Calculated properties

r2SCAN gives In4GaAlSb6 (space group P3m1) a lattice constant a of 4.543 Å and a lattice constant c of 22.27 Å.